Simulation summary

crystal & symmetry & system & method & result \\
\hline
ordered ZnSe0.25S0.75 & P-43m & substitutional B on the Se site, an ordered alloy & r2SCAN & Bader charge on B for defect charge state q = +5 1.75 e; Bader charge on B for defect charge state q = +3 0.93 e; Bader charge on B for defect charge state q = 0 -0.44 e; Bader charge on B for defect charge state q = -2 -0.70 e \\
zeta-niobium pentoxide & - & substitutional B on the Nb site & r2SCAN & Bader charge on B for defect charge state q = +3 2.43 e; Bader charge on B for defect charge state q = +2 2.43 e; Bader charge on B for defect charge state q = -2 2.44 e \\
clean (110) surface of GaP & - & neutral B atom on Ga's site, 1.25 nm² cell & r²SCAN+rVV10 & B Bader charge, top atomic layer 0.43 e; net atomic charge of B from Bader analysis, second layer 0.56 e; B Bader charge, third atomic layer 0.55 e; Bader charge of B in layer 4 0.56 e; Bader charge of the B atom in the sixth atomic layer 0.55 e \\